Computed values

Calculations on an O-site vacancy (V_O) in zircon-type ZrSiO4 (charge +1, spin 1/2, about Cs symmetry, nucleus: O with 1 Si at 1.66 Å and 2 Zr at 2.16 to 2.27 Å, 3.92 Å from the atom with the most spin) with r2SCAN on HSE06 geometries (remark: this charge is never the stable one; the sign means little, as η is near 1) yield a quadrupole coupling eQVzz/h of ¹⁷O of 3.36 MHz.
Calculations on the (MeCp)Ir(CHD)/O3/H2 thermal ALD process for Ir on Ir(211) (doses: 10 Pa for 2 s then 100 Pa for 10 s then 100 Pa for 10 s, with 5 s purges, chd: 1,3-cyclohexadiene) with a mean-field microkinetic model on r2SCAN+rVV10//rev-vdW-DF2 (worse than guessing on published processes) (remark: this model missed its lab check; every site acts as a step edge in the model; the precursor already loosens a ligand as it lands; the model has no sink for the precursor's carbon, so any that stays limits growth; self-limited growth, with solid C favoured) yield a net Ir growth per cycle (300 °C) of 1.7 atoms/nm².
With binary-encounter-Bethe (BEB) theory on Hartree-Fock orbitals with an ωB97M-V threshold, we obtain for gaseous SnMe3(OPh) (name: trimethyl(phenoxo)tin) (remark: this method missed its lab check) a peak total electron-impact ionization cross section of 26.2 Å².
Calculations on SiHCl3* → SiHCl2* + Cl* on the Si-terminated CoSi2(111) surface with 3.6 CO/nm² preadsorbed (in-plane cell area 1.12 nm²) with rev-vdW-DF2 yield a Cl-Si distance in the transition state (breaking bond) of 2.76 Å, a magnitude of the transition state's imaginary frequency (rigid slab) of 86 cm-1, a net Bader charge on the adsorbate in the transition state of -0.61 e and a zero-point correction to the forward barrier of -0.11 eV.
With HSE06 on r2SCAN geometries, we obtain for interstitial Be at the In core of the 30° Shockley partial in InP (F-43m) (Burgers vector 1/6⟨112⟩, line along ⟨110⟩, glide plane (111), core structure: glide set, with its core atoms paired along the line, one defect per 16.7 Å of line) (remark: the same calculation in r2SCAN missed its lab check in Si; the core shifts or is rebuilt, so it depends on the defects' spacing; includes the potential of a charged line, which depends on the cell) a binding energy to the dislocation (positive if they attract, Fermi level 0.83 eV above the valence band) of 1.07 eV and a binding energy to the dislocation (positive if they attract, Fermi level 1.33 eV above the valence band) of 1.60 eV.
With rev-vdW-DF2, we obtain for the reaction H2O* + O* → 2 OH* on Al/Cu-terminated η2-CuAl(001) (axes b < c < a) (remark: not checked against measurements) a reaction energy (each species adsorbed separately) of -0.83 eV.
With rev-vdW-DF2, we obtain for solid C6H18Cl2NSbSi2 (SMILES C[Si](C)(C)[N]([Sb]([Cl])[Cl])[Si](C)(C)C) (crystal of discrete molecules, P32, 9 f.u. per primitive cell) a shortest intermolecular Cl-H contact of 2.72 Å.
With optB88-vdW//rev-vdW-DF2, we obtain for the reaction SiH3CH3* → CH3* + SiH3* on Si-terminated MnP-type RhSi(011) (axes b < a < c) precovered with 12.6 Si per nm² (1.58 nm² cell) (remark: the same calculation in rev-vdW-DF2 missed its lab check on clean surfaces' barriers; the search may have missed a lower arrangement of the layer; it binds differently on the clean surface) an energy of the transition state less that on the clean surface, both relative to the gas of -0.15 eV.
Calculations on an O atom (bonded to 2 In and 1 Ga; 3.37 Å from the defect) at an O vacancy with one H 2.6 Å away (charge -1; as H on metal; the missing O was bonded to 2 In and 1 Ga; the metals nearest to the vacant site are In at 1.4 Å, In at 1.9 Å, Ga at 2.2 Å, In at 3.4 Å and In at 3.4 Å) in amorphous ternary oxide containing indium and gallium in a mole ratio of 2 to 1 with HSE06 on r2SCAN geometries (remark: such values missed their lab check; a learned potential made the glass; metals trap two of the electrons, and in HSE06 such forms are almost never as stable as charge +1) yield a quadrupole coupling C_Q of ¹⁷O of 5.90 MHz.
Calculations on a Cl-on-O substitution (Cl_O) in C-type yttria (0 charge state, S = 1/2, symmetry close to C1) with r2SCAN on HSE06 geometries yield a net spin on all the Cl atoms of 0.01 electrons, a net spin on all the O atoms of 0.34 electrons and a net spin on all the Y atoms of 0.65 electrons.
Calculations on one additional N atom incorporated in an amorphous Ru80P20 matrix (mean across supercells, equilibrium occupancy θ = 0.5 at the most stable site, ideal N2 gas) with PBEsol on rescaled r2SCAN geometries (remark: not checked against measurements; a learned potential made the glass) yield a log10 of the gas pressure in bar (25 °C) of 14.0, a log10 of the gas pressure in bar (100 °C) of 13.1 and a log10 of the gas pressure in bar (400 °C) of 11.3.
With optB86b-vdW, we obtain for a bilayer of BiTeCl (Te-Bi-Cl from the bottom) on BiTeCl (Cl-Bi-Te from the bottom) in AcB BaC stacking (stacking written from the bottom layer up, anion sites capitalized) (remark: not checked against measurements; sensitive to the choice of valence shells) an energy relative to AcB CbA stacking of 94.79 meV per unit cell and an interlayer spacing between the facing atomic planes of 3.993 Å.
Calculations on a Mn-on-Si substitution (Mn_Si) in beta-silicon carbide (3C polytype, charge -2, spin 5/2, about Td symmetry, nucleus: C with 4 Si at 1.87 to 1.90 Å, 4.78 Å from the atom with the most spin, mean of 12 alike) with HSE06 hybrid DFT yield an isotropic ¹³C hyperfine coupling a of 2.49 MHz, an axial ¹³C hyperfine coupling b (A∥ = a + 2b) of 0.28 MHz, a net spin on the atom (in its Voronoi cell) of 0.008 electrons, a net s spin on the atom (in its PAW sphere) of 0.002 electrons and a net p spin on the atom (in its PAW sphere) of 0.004 electrons.
With RPBE//rev-vdW-DF2, we obtain for *Al(CH3)3 decomposition to *Al(CH3)2 + *CH3 over the Al-terminated (110) facet of Al3Ti already covered by 8.6 Br adatoms per nm² (in-plane cell area 1.4 nm²) (remark: the layer has a lower arrangement that the search missed; the surface itself rearranges; counts from the reactant's rearranged layer; the top may be too high, as its layer is in a higher form than the reactant's; may include a further rebuilding of the surface; any barrier to entering the layer is left out) an energy of the transition state relative to the gas-phase reactant of 1.35 eV.
Calculations on Zn_Al point defect close to the interface of amorphous Al2O3 on amorphous InGaZn4O7 (0.9 Å into the amorphous Al2O3 from interface 2, at a site bonded to 5 O, Fermi level at the VBM of amorphous InGaZn4O7, against hcp Zn and fcc Al) with HSE06 hybrid DFT (remark: one site in one model; not converged with the cell's size; a hybrid's energy for a metal is a doubtful reference; not checked against measurements) yield a formation energy (charge +1) of 4.80 eV and a formation energy (charge -1) of 6.57 eV.
Calculations on C on As's site next to interstitial Li in zinc-blende GaAs (F-43m) (charge 0, atom: Ga with 1 C at 2.10 Å, 3 As at 2.48 to 2.59 Å and 1 Li at 2.62 Å, 2.1 Å from the defect) with r2SCAN meta-GGA yield a Bader charge of Ga (ground state) of 0.76 e and a change in the Bader charge of Ga (from the perfect crystal) of 0.09 e.